Calculated properties

| Formula | Space group | Case | Functional | Remark | Result |
|---|---|---|---|---|---|
| 3C-silicon carbide | #216 | P interstitial defect | DFT-HSE06 | a lower state may be missing; the guest may have taken a host atom's site; this method missed its lab check | highest stable charge state 5 e |
| amorphous In-Ga-Zn oxide (In:Ga:Zn = 2:1:3) | - | Zn atom (bonded to 4 O; 3.52 Å from the defect) at an O vacancy holding one H (charge +1; as H on metal; the missing O was bonded to 2 In and 1 Zn; nearest metals Zn at 1.8 Å, In at 2.0 Å, In at 2.3 Å, In at 3.3 Å and Zn at 3.5 Å) | DFT-r2SCAN | not checked against measurements; a learned potential made the glass; without the cell's charged background, about 0.2 eV higher per unit of positive charge; with the core hole its sign may differ | initial-state Zn 1s core-level shift (CLS) from the mean Zn binding energy in the defect-free film 0.37 eV; initial-state contribution to the Zn 1s binding energy shift, referenced to the same atom with no defect present 0.11 eV |
| wz-AlN:Ga,Lu with 12.5% Ga and 12.5% Lu as percentages of all cation sites | - | stress-free, Al36Ga6Lu6N48 SQS supercell, one configuration | DFT-HSE06 | the same calculation in r2SCAN+rVV10 missed its lab check | high-frequency dielectric constant perpendicular to the c axis 4.53; electronic dielectric constant along [0001] 4.69 |
| clean Mo(110) | - | surface Mo atom (bonded to 10 Mo, and to 2 Cl of the adsorbate; 0.1 Å above the adsorbate-free surface's top heavy atom) beside the adsorbed product of the step SiH2Cl* → SiH2* + Cl* (earlier: SiH2Cl2 dissociates at its bond to Cl), surface coverage 0.89 nm⁻² | r2SCAN+rVV10 | the product may have lower forms | minimum bond distance r_min(Mo–Mo) 2.73 Å; max. Mo-Mo bond distance 3.16 Å; min. Mo-Cl bond length (Cl in adsorbate) 2.60 Å; d_max(Mo–Cl_ads) 2.61 Å |
| La_i in CDO (SiCOH), CH3/Si = 2/3 | - | cell average, taking the minimum-energy configuration from each cell | DFT-r2SCAN | not checked against measurements; the glass is a bond-switching model | transition level ε(+2/+1) measured from the VBM 1.75 eV; transition level ε(+1/0) measured from the VBM 4.99 eV |
| a-SiO2 with OH coverage of 4.1 nm⁻² | - | C atom (in a molecule with no bond to the surface; bonded to 3 H and Si; one of 3 alike) of intact adsorbed SiMe3Cl, surface coverage 0.69 nm⁻² | PBEsol ΔSCF on r2SCAN+rVV10 geometries | not checked against measurements; one small patch, and a learned potential made the glass; the surface is metastable, as it has a lower form | C 1s XPS chemical shift vs. C bonded to 3 H and one Si in gas-phase TMCS -0.72 eV |
| monoclinic HfO2 | P21/c | C on O's site next to Ti on Hf's site, in its lowest form at each charge | DFT-r2SCAN | not checked against measurements | relaxation volume for q = +4, E_F at the VBM 3.9 Å³; relaxation volume in charge state +4 with the Fermi level at the conduction band minimum 7.4 Å³; change in formation energy per unit tensile biaxial strain in the (001) plane for charge state +4 with the Fermi level at the valence band maximum 64 meV/%; strain coefficient of the formation energy for uniaxial stress along [100], tension positive, charge state q = +4, E_F = VBM 35 meV/% |
| Ga2O3 in the amorphous phase | - | Ga atom (with a share of the trapped electrons; neighbours O at 1.95, 1.95, 2.04 and 2.05 Å; nearest metal Ga at 2.42 Å; 2.61 Å from the defect) at interstitial H (charge -1; as a hydroxyl; nearest metals Ga at 2.6 Å, Ga at 2.6 Å, Ga at 2.8 Å, Ga at 2.9 Å and Ga at 3.1 Å) | r2SCAN ΔSCF | not checked against measurements; a learned potential made the glass; metals trap two of the electrons, and in HSE06 such forms are almost never as stable as charge +1; includes a lasting rearrangement of the glass; without the cell's charged background, about 0.2 eV higher per unit of positive charge | Ga 2p binding energy relative to the average for gallium in the defect-free film -0.72 eV |
| an extra Li atom in amorphous SiO2 | - | Fermi level at mid-gap | r2SCAN+rVV10 on r2SCAN geometries | not checked against measurements; a learned potential made the glass | most stable charge state 1 e |
| a 3-atom Bi cluster on Cu(111) | - | lowest form found, unreacted with the surface | RPBE | the same calculation in r2SCAN+rVV10 missed its lab check | binding energy per atom relative to isolated adatoms (positive = bound) 0.25 eV; ΔE for detaching one adatom to infinite separation on the surface 0.48 eV; per-atom atomisation energy of the adsorbed cluster into gas-phase atoms, leaving the clean slab 2.61 eV |
| Mo(HCl)NCl3 adsorbed on the Mo/N-terminated (001) surface of β-Mo2N | - | - | rev-vdW-DF2 | some starts fell apart, so it may be short-lived | net QTAIM charge on the adsorbate -1.35 e; adsorption-induced work function change at a coverage of one adsorbate per 1.08 nm² 0.15 eV; highest harmonic vibrational frequency of the adsorbate 2704 cm-1 |
| Al2SiO5 glass | - | one triplet O2 molecule, lowest-energy site in one cell, centered 2.49 Å from the nearest atom of the pristine glass, shortest contact O–Al 2.22 Å | rev-vdW-DF2 on r2SCAN+rVV10 geometries | not checked against measurements; a learned potential made the glass; the search can miss sites where the gas takes an electron or reacts | gas insertion energy E_ins (w.r.t. the free gas, negative for binding) 0.14 eV |